Calculated properties

CuAu-ordered CuInS2 (P-4m2), Al_In center, 1 in 8 by HSE06 -> calculated widest gap near the Fermi level 1.306 eV, calculated gap between filled and empty levels 1.306 eV; vs observed: undoped CuInS2 (chalcopyrite): band gap 1.5 eV (direct, rounded value)